DFT results

We ran TASK on r²SCAN+rVV10 geometries on an MFM capacitor at V = 0 (film: Pca21 ZrO2 (111), both electrodes: Ru (0001)) (6 cation planes thick, hcp Ru strained to fit the film, abrupt single-domain model, polarization counted from cubic fluorite, with 1/2 O added and 1/2 H added for each outermost cation at its top interface, polarized away from the top interface) (remark: the same calculation in HSE06 missed its lab check) and found that its Schottky barrier for electrons Φ_Bn (P away from the contact) is 2.37 eV, its conduction-band offset from the electrode Fermi level (P toward the interface) is 2.26 eV, its hole SBH at the interface on the tail side of the polarization vector is 2.72 eV and its E_F − E_V at the interface that the polarisation points towards is 2.84 eV.
We ran LDA on r²SCAN+rVV10 geometries on an orthorhombic (Pca2_1) ZrO2(001) ferroelectric capacitor with Ti-terminated TiN(111) electrodes at zero bias (8 cation planes thick, rock-salt TiN strained to fit the film, abrupt single-domain model, polarization counted from cubic fluorite, with 1/2 H added for each outermost cation at its top interface, polarized away from the top interface) (remark: the same calculation in HSE06 missed its lab check; a band edge is near the Fermi level in r2SCAN+rVV10, so carriers may spill into the film; electrons in the film probably pin an interface's barrier) and found that its Schottky barrier for electrons Φ_Bn (P away from the contact) is 0.59 eV, its conduction-band offset from the electrode Fermi level (P toward the interface) is 0.26 eV, its hole SBH at the interface on the tail side of the polarization vector is 3.24 eV and its E_F − E_V at the interface that the polarisation points towards is 3.56 eV.
We ran TASK on r²SCAN+rVV10 geometries on an orthorhombic (Pca2_1) Hf0.5Zr0.5O2(001) ferroelectric capacitor with N-terminated TiN(111) electrodes at zero bias (film: 8 cation layers of ordered alloy, electrodes: rock-salt TiN strained to film, model: abrupt and single-domain, P reference: cubic fluorite, top interface: 1/2 O added per outermost cation, P direction: toward top) (remark: the same calculation in HSE06 missed its lab check; an electrode reconstructed) and found that its Schottky barrier for electrons Φ_Bn (P away from the contact) is 2.66 eV, its conduction-band offset from the electrode Fermi level (P toward the interface) is 3.12 eV, its hole SBH at the interface on the tail side of the polarization vector is 2.68 eV and its E_F − E_V at the interface that the polarisation points towards is 2.22 eV.
We ran PBEsol on r²SCAN+rVV10 geometries on an orthorhombic (Pca2_1) Hf0.5Zr0.5O2(001) ferroelectric capacitor with Ti-terminated TiB2(0001) electrodes at zero bias (film thickness 8 cation planes, chemically ordered alloy, AlB2-structured TiB2 strained in-plane to match the film, atomically sharp interfaces, single-domain state, P measured from cubic fluorite) (remark: the same calculation in HSE06 missed its lab check; a band edge is near the Fermi level in r2SCAN+rVV10, so carriers may spill into the film; electrons in the film probably pin an interface's barrier) and found that its conduction-band offset from the electrode Fermi level (P toward the interface) is 0.15 eV.
We ran TASK on r²SCAN+rVV10 geometries on the Al(001)/P4mm-BaTiO3(001)/Al(001) junction in short circuit (17 cation planes thick, ending in BaO, fcc Al strained to fit the film, started as one domain, polarity named as it started) (remark: the same calculation in HSE06 missed its lab check; the film split into two opposed domains, so its polarization and field are only means; an electrode reconstructed; sensitive to spin; carriers spilled into the film in r2SCAN+rVV10, so barriers and fields reflect a pinned band edge, not the interface; rough, as the potential in the film isn't linear) and found that its Schottky barrier for electrons Φ_Bn (P away from the contact) is -0.36 eV, its conduction-band offset from the electrode Fermi level (P toward the interface) is -0.39 eV, its hole SBH at the interface on the tail side of the polarization vector is 2.93 eV and its E_F − E_V at the interface that the polarisation points towards is 2.96 eV.
When an MFM capacitor at V = 0 (film: Pca21 Hf0.5Zr0.5O2 (111), both electrodes: Ru (0001)) (6 cation planes thick, ordered alloy, hcp Ru strained to the oxide's in-plane lattice, abrupt single-domain model, P relative to fluorite (cubic), top Ru electrode with its interface plane replaced by W, P toward the top interface) is calculated with r²SCAN+rVV10 (remark: the same calculation in HSE06 missed its lab check; the film became distorted at an interface), the Schottky barrier for electrons Φ_Bn (P away from the contact) is 1.75 eV, the conduction-band offset from the electrode Fermi level (P toward the interface) is 1.24 eV, the hole SBH at the interface on the tail side of the polarization vector is 2.83 eV and the E_F − E_V at the interface that the polarisation points towards is 3.34 eV.
We ran LDA on r²SCAN+rVV10 geometries on the Mo(110)/w-Al0.67Sc0.33N(0001)/Mo(110) capacitor in short circuit (8 cation planes thick, ordered alloy with zigzag chains of the rarer cation, bcc Mo strained to fit the film, single domain, with Mg in place of all the outermost cations at its top interface, polarized toward the top interface) (remark: the same calculation in HSE06 missed its lab check; an interface reacted) and found that its Schottky barrier for electrons Φ_Bn (P away from the contact) is 0.56 eV, its conduction-band offset from the electrode Fermi level (P toward the interface) is 0.70 eV, its hole SBH at the interface on the tail side of the polarization vector is 2.09 eV and its E_F − E_V at the interface that the polarisation points towards is 1.95 eV.
When a shorted capacitor of polar (Pca21) Hf0.5Zr0.5O2 (001) on Ti-ended TiN(111) and under Mo(110) (8 cation planes thick, ordered alloy, rock-salt TiN and bcc Mo strained to fit the film, abrupt single-domain model, polarization counted from cubic fluorite, polarized away from the top interface) is calculated with LDA on r²SCAN+rVV10 geometries (remark: the same calculation in HSE06 missed its lab check; the film became distorted at an interface), the Schottky barrier for electrons Φ_Bn (P away from the contact) is 1.21 eV, the conduction-band offset from the electrode Fermi level (P toward the interface) is 0.27 eV, the hole SBH at the interface on the tail side of the polarization vector is 2.74 eV and the E_F − E_V at the interface that the polarisation points towards is 3.67 eV.
We ran HSE06 band edges on the r²SCAN+rVV10 line-up on a shorted capacitor of polar (Pca21) Hf0.5Zr0.5O2 (001) between RuAl(110) electrodes (8 cation planes thick, ordered alloy, CsCl-type RuAl strained to fit the film, abrupt single-domain model, polarization counted from cubic fluorite, with 1/2 N added for each outermost cation at its top interface, polarized toward the top interface) (remark: this method missed its lab check) and found that its Schottky barrier for electrons Φ_Bn (P away from the contact) is 2.04 eV, its conduction-band offset from the electrode Fermi level (P toward the interface) is 1.81 eV, its hole SBH at the interface on the tail side of the polarization vector is 3.74 eV and its E_F − E_V at the interface that the polarisation points towards is 3.97 eV.
We ran PBEsol on r²SCAN+rVV10 geometries on a shorted capacitor of polar (Pca21) ZrO2 (001) between Mo(110) electrodes (8 cation planes thick, bcc Mo strained to fit the film, abrupt single-domain model, polarization counted from cubic fluorite, with 1/2 N added for each outermost cation at its top interface, polarized away from the top interface) (remark: the same calculation in HSE06 missed its lab check) and found that its Schottky barrier for electrons Φ_Bn (P away from the contact) is 1.27 eV, its conduction-band offset from the electrode Fermi level (P toward the interface) is 1.22 eV, its hole SBH at the interface on the tail side of the polarization vector is 2.58 eV and its E_F − E_V at the interface that the polarisation points towards is 2.63 eV.
We ran PBEsol on r²SCAN+rVV10 geometries on a shorted capacitor of polar (Pca21) Hf0.5Zr0.5O2 (001) between Cu(001) electrodes (8 cation planes thick, ordered alloy, fcc Cu strained to fit the film, abrupt single-domain model, polarization counted from cubic fluorite) (remark: the same calculation in HSE06 missed its lab check) and found that its Schottky barrier for electrons Φ_Bn (P away from the contact) is 1.53 eV, its conduction-band offset from the electrode Fermi level (P toward the interface) is 1.85 eV, its hole SBH at the interface on the tail side of the polarization vector is 2.50 eV and its E_F − E_V at the interface that the polarisation points towards is 2.18 eV.
We ran PBEsol on r²SCAN+rVV10 geometries on a shorted capacitor of tetragonal (P4mm) KNbO3 (001) between Ir(001) electrodes (16 cation planes thick, ending in NbO2 below and KO above, fcc Ir strained to fit the film, abrupt single-domain model, polarized toward the top interface, reached by spontaneous reversal from the opposite polarity) (remark: the same calculation in HSE06 missed its lab check; sensitive to the k-mesh; a band edge is near the Fermi level in r2SCAN+rVV10, so carriers may spill into the film) and found that its Schottky barrier for electrons Φ_Bn (P away from the contact) is 0.11 eV, its conduction-band offset from the electrode Fermi level (P toward the interface) is -0.16 eV, its hole SBH at the interface on the tail side of the polarization vector is 1.44 eV and its E_F − E_V at the interface that the polarisation points towards is 1.71 eV.
We ran PBEsol on r²SCAN+rVV10 geometries on the Ni(001)/P4mm-PbZr0.5Ti0.5O3(001)/Ni(001) junction in short circuit (16 cation planes thick, ending in (Zr,Ti)O2 below and PbO above, ordered alloy, fcc Ni strained to fit the film, single domain, polarized away from the top interface) (remark: the same calculation in HSE06 missed its lab check; an interface reacted; carriers spilled into the film in r2SCAN+rVV10, so barriers and fields reflect a pinned band edge, not the interface) and found that its Schottky barrier for electrons Φ_Bn (P away from the contact) is 0.97 eV, its conduction-band offset from the electrode Fermi level (P toward the interface) is -0.21 eV, its hole SBH at the interface on the tail side of the polarization vector is 1.44 eV and its E_F − E_V at the interface that the polarisation points towards is 2.61 eV.
We ran HSE06 band edges on the r²SCAN+rVV10 line-up on a shorted capacitor of polar (Pca21) Hf0.5Zr0.5O2 (001) between W(110) electrodes (8 cation planes thick, ordered alloy, bcc W strained to fit the film, abrupt single-domain model, polarization counted from cubic fluorite, with Ti in place of the metal of the electrode's first plane at its top interface, polarized away from the top interface) (remark: this method missed its lab check) and found that its Schottky barrier for electrons Φ_Bn (P away from the contact) is 1.58 eV, its conduction-band offset from the electrode Fermi level (P toward the interface) is 2.47 eV, its hole SBH at the interface on the tail side of the polarization vector is 4.20 eV and its E_F − E_V at the interface that the polarisation points towards is 3.32 eV.
When a shorted capacitor of polar (Pca21) HfO2 (001) between W(110) electrodes (8 cation planes thick, bcc W strained to fit the film, abrupt single-domain model, polarization counted from cubic fluorite, with 1/2 O removed and 1/2 N added for each outermost cation at its top interface, polarized toward the top interface) is calculated with TASK on r²SCAN+rVV10 geometries (remark: the same calculation in HSE06 missed its lab check), the Schottky barrier for electrons Φ_Bn (P away from the contact) is 2.17 eV, the conduction-band offset from the electrode Fermi level (P toward the interface) is 1.78 eV, the hole SBH at the interface on the tail side of the polarization vector is 3.66 eV and the E_F − E_V at the interface that the polarisation points towards is 4.04 eV.
We ran TASK on r²SCAN+rVV10 geometries on a shorted capacitor of tetragonal (P42/nmc) Hf0.5Zr0.5O2 (100) between O-ended RuO2(100) electrodes (8 cation planes thick, ordered alloy, clamped to the polar phase's lattice, pseudocubic indices, fourfold axis in the plane along the polar phase's long axis, rutile RuO2 strained to fit the film, abrupt single-domain model) (remark: the same calculation in HSE06 missed its lab check; an electrode reconstructed) and found that its n-type Schottky barrier height Φ_Bn (mean of the two interfaces) is 3.42 eV and its average p-type Schottky barrier height of the two interfaces is 2.10 eV.
When a shorted capacitor of wurtzite Al0.67Sc0.33N (0001) between Pt(111) electrodes (8 cation planes thick, ordered alloy with zigzag chains of the rarer cation, fcc Pt strained to fit the film, abrupt single-domain model, with Hf in place of all the outermost cations at its top interface, polarized away from the top interface) is calculated with r²SCAN+rVV10 (remark: the same calculation in HSE06 missed its lab check), the Schottky barrier for electrons Φ_Bn (P away from the contact) is 2.53 eV, the conduction-band offset from the electrode Fermi level (P toward the interface) is 1.94 eV, the hole SBH at the interface on the tail side of the polarization vector is 0.47 eV and the E_F − E_V at the interface that the polarisation points towards is 1.06 eV.
We ran PBEsol on r²SCAN+rVV10 geometries on a shorted capacitor of polar (Pca21) Hf0.5Zr0.5O2 (001) between Ta-ended TaN(111) electrodes (8 cation planes thick, ordered alloy, rock-salt TaN strained to fit the film, abrupt single-domain model, polarization counted from cubic fluorite, with 1/2 O added and 1/2 H added for each outermost cation at its top interface, polarized toward the top interface) (remark: the same calculation in HSE06 missed its lab check; an electrode reconstructed) and found that its Schottky barrier for electrons Φ_Bn (P away from the contact) is 0.81 eV, its conduction-band offset from the electrode Fermi level (P toward the interface) is 1.11 eV, its hole SBH at the interface on the tail side of the polarization vector is 3.23 eV and its E_F − E_V at the interface that the polarisation points towards is 2.93 eV.
We ran LDA on r²SCAN+rVV10 geometries on a shorted capacitor of wurtzite Al0.67Sc0.33N (0001) on Al(111) and under Ru(0001) (8 cation planes thick, ordered alloy with zigzag chains of the rarer cation, fcc Al and hcp Ru strained to fit the film, abrupt single-domain model, polarized toward the top interface) (remark: the same calculation in HSE06 missed its lab check; an electrode reconstructed) and found that its Schottky barrier for electrons Φ_Bn (P away from the contact) is 0.81 eV, its conduction-band offset from the electrode Fermi level (P toward the interface) is 1.50 eV, its hole SBH at the interface on the tail side of the polarization vector is 2.10 eV and its E_F − E_V at the interface that the polarisation points towards is 1.40 eV.
When the Ru(0001)/w-Al0.67Sc0.33N(0001)/Ru(0001) junction in short circuit (8 cation planes thick, ordered alloy with zigzag chains of the rarer cation, hcp Ru strained to fit the film, abrupt single-domain model, with 1 N added for each outermost cation at its top interface, polarized away from the top interface) is calculated with RPBE on r²SCAN+rVV10 geometries (remark: the same calculation in HSE06 missed its lab check), the Schottky barrier for electrons Φ_Bn (P away from the contact) is 2.21 eV, the conduction-band offset from the electrode Fermi level (P toward the interface) is 1.40 eV, the hole SBH at the interface on the tail side of the polarization vector is 0.55 eV and the E_F − E_V at the interface that the polarisation points towards is 1.36 eV.
We ran PBEsol with a finer k-mesh on r²SCAN+rVV10 geometries on the W(110)/w-Al0.67Sc0.33N(0001)/W(110) capacitor in short circuit (8 cation planes thick, ordered alloy with zigzag chains of the rarer cation, bcc W strained to fit the film, abrupt single-domain model, with 1/3 N removed for each outermost cation at its top interface, polarized away from the top interface) (remark: the same calculation in HSE06 missed its lab check) and found that its Schottky barrier for electrons Φ_Bn (P away from the contact) is 0.73 eV, its conduction-band offset from the electrode Fermi level (P toward the interface) is 1.20 eV, its hole SBH at the interface on the tail side of the polarization vector is 2.11 eV and its E_F − E_V at the interface that the polarisation points towards is 1.64 eV.
We ran RPBE on r²SCAN+rVV10 geometries on a shorted capacitor of polar (Pca21) Hf0.5Zr0.5O2 (001) between O-ended IrO2(100) electrodes (8 cation planes thick, ordered alloy, rutile IrO2 strained to fit the film, abrupt single-domain model, polarization counted from cubic fluorite, with 1/2 O removed and 1/2 F added for each outermost cation at its top interface, polarized toward the top interface) (remark: the same calculation in HSE06 missed its lab check; an electrode reconstructed; the film became distorted at an interface) and found that its Schottky barrier for electrons Φ_Bn (P away from the contact) is 3.27 eV, its conduction-band offset from the electrode Fermi level (P toward the interface) is 1.65 eV, its hole SBH at the interface on the tail side of the polarization vector is 0.88 eV and its E_F − E_V at the interface that the polarisation points towards is 2.50 eV.
When a shorted parallel-plate capacitor made of (0001)-oriented WZ Al0.86B0.14N and (111)-oriented, tantalum-terminated TaN electrodes (8 cation layers thick, ordered alloy with zigzag minority-cation chains, rock-salt TaN strained to match the film, single domain) is calculated with HSE06 band edges on the r²SCAN+rVV10 line-up (remark: this method missed its lab check; an interface reacted), the Schottky barrier for electrons Φ_Bn (P away from the contact) is 2.30 eV, the conduction-band offset from the electrode Fermi level (P toward the interface) is 2.39 eV, the hole SBH at the interface on the tail side of the polarization vector is 3.58 eV and the E_F − E_V at the interface that the polarisation points towards is 3.49 eV.
We ran HSE06 band edges on the r²SCAN+rVV10 line-up on the Pt(001)/P4mm-BaTiO3(001)/Pt(001) junction in short circuit (25 cation layers, BaO-terminated, fcc Pt electrodes clamped to the film's in-plane lattice, abrupt interfaces, single-domain state) (remark: this method missed its lab check) and found that its Schottky barrier for electrons Φ_Bn (P away from the contact) is 0.99 eV, its conduction-band offset from the electrode Fermi level (P toward the interface) is 1.46 eV, its hole SBH at the interface on the tail side of the polarization vector is 2.35 eV and its E_F − E_V at the interface that the polarisation points towards is 1.88 eV.
When an MFM capacitor at 0 V (ferroelectric: Pca21 Hf0.5Zr0.5O2 (111), both electrodes: Rh (111)) (6 cation planes thick, ordered alloy, fcc Rh strained to fit the film, abrupt single-domain model, polarization counted from cubic fluorite, with 1/2 H added for each outermost cation at its top interface, polarized away from the top interface) is calculated with PBEsol with a finer k-mesh on r²SCAN+rVV10 geometries (remark: the same calculation in HSE06 missed its lab check), the Schottky barrier for electrons Φ_Bn (P away from the contact) is 1.89 eV, the conduction-band offset from the electrode Fermi level (P toward the interface) is 1.91 eV, the hole SBH at the interface on the tail side of the polarization vector is 2.12 eV and the E_F − E_V at the interface that the polarisation points towards is 2.11 eV.
We ran LDA on r²SCAN+rVV10 geometries on a shorted capacitor of polar (Pca21) Hf0.5Zr0.5O2 (001) on Ti-ended TiN(111) and under Al(111) (8 cation planes thick, ordered alloy, rock-salt TiN and fcc Al strained to fit the film, abrupt single-domain model, polarization counted from cubic fluorite, polarized away from the top interface) (remark: the same calculation in HSE06 missed its lab check; the top electrode is strained by up to 6.9%; an electrode reconstructed; the film became distorted at an interface) and found that its Schottky barrier for electrons Φ_Bn (P away from the contact) is 1.02 eV, its conduction-band offset from the electrode Fermi level (P toward the interface) is 0.28 eV, its hole SBH at the interface on the tail side of the polarization vector is 2.91 eV and its E_F − E_V at the interface that the polarisation points towards is 3.65 eV.
We ran PBEsol on r²SCAN+rVV10 geometries on a shorted parallel-plate capacitor made of (0001)-oriented WZ Al0.67Sc0.33N and (111)-oriented, titanium-terminated TiN electrodes (8 cation planes thick, zigzag ordering of the rarer cation, rock-salt TiN electrode strained to the film, abrupt single-domain, Ru substituted for all metal of the first electrode plane at the top interface, P oriented away from the top interface) (remark: the same calculation in HSE06 missed its lab check; the electrode is strained by up to 5.6%; an electrode reconstructed) and found that its Schottky barrier for electrons Φ_Bn (P away from the contact) is 1.40 eV, its conduction-band offset from the electrode Fermi level (P toward the interface) is 1.36 eV, its hole SBH at the interface on the tail side of the polarization vector is 1.43 eV and its E_F − E_V at the interface that the polarisation points towards is 1.48 eV.
When the Fe(001)/P4mm-BaTiO3(001)/Fe(001) junction in short circuit (16 cation planes thick, ending in TiO2 below and BaO above, bcc Fe strained to fit the film, abrupt single-domain model, polarized away from the top interface, reached by spontaneous reversal from the opposite polarity) is calculated with PBEsol on r²SCAN+rVV10 geometries (remark: the same calculation in HSE06 missed its lab check; carriers spilled into the film in r2SCAN+rVV10, so barriers and fields reflect a pinned band edge, not the interface), the Schottky barrier for electrons Φ_Bn (P away from the contact) is -0.13 eV, the conduction-band offset from the electrode Fermi level (P toward the interface) is -0.18 eV, the hole SBH at the interface on the tail side of the polarization vector is 1.95 eV and the E_F − E_V at the interface that the polarisation points towards is 2.00 eV.
When the Mo(111)/w-Al0.86B0.14N(0001)/Mo(111) capacitor in short circuit (single-domain ordered alloy film of 8 cation planes, less abundant cation in zigzag chains, atomically sharp contacts to bcc molybdenum strained to the film) is calculated with HSE06 band edges on the r²SCAN+rVV10 line-up (remark: this method missed its lab check), the Schottky barrier for electrons Φ_Bn (P away from the contact) is 3.32 eV, the conduction-band offset from the electrode Fermi level (P toward the interface) is 2.50 eV, the hole SBH at the interface on the tail side of the polarization vector is 2.50 eV and the E_F − E_V at the interface that the polarisation points towards is 3.32 eV.
When the Cu(111)/w-Ga0.67Sc0.33N(0001)/Cu(111) capacitor in short circuit (MFM stack with abrupt interfaces, single-domain FE of 8 cation layers, lower-fraction cation in ordered zigzag chains, FCC copper strained to the FE lattice) is calculated with PBEsol with a finer k-mesh on r²SCAN+rVV10 geometries (remark: the same calculation in HSE06 missed its lab check), the Schottky barrier for electrons Φ_Bn (P away from the contact) is 1.50 eV, the conduction-band offset from the electrode Fermi level (P toward the interface) is 1.52 eV, the hole SBH at the interface on the tail side of the polarization vector is 1.54 eV and the E_F − E_V at the interface that the polarisation points towards is 1.52 eV.
When an m-phase (P21/c) HfO2(001) capacitor with Ru(0001) top and bottom electrodes shorted together (8 cation planes thick, clamped to the polar phase's lattice, twofold axis a along the polar phase's long axis, hcp Ru strained to fit the film, abrupt single-domain model) is calculated with HSE06 band edges on the r²SCAN+rVV10 line-up (remark: this method missed its lab check; the electrode is strained by up to 6.4%), the n-type Schottky barrier height Φ_Bn (mean of the two interfaces) is 1.85 eV and the average p-type Schottky barrier height of the two interfaces is 3.90 eV.
When an orthorhombic (Pca2_1) HfO2(001) ferroelectric capacitor with N-terminated WN(0001) electrodes at zero bias (single-domain slab with 8 cation planes, WN in the NiAs structure strained to fit it, atomically abrupt interfaces, polarization measured from the cubic fluorite structure) is calculated with PBEsol on r²SCAN+rVV10 geometries (remark: the same calculation in HSE06 missed its lab check; the electrode is strained by up to 6.7%; an electrode reconstructed), the Schottky barrier for electrons Φ_Bn (P away from the contact) is 1.48 eV and the E_F − E_V at the interface that the polarisation points towards is 0.03 eV.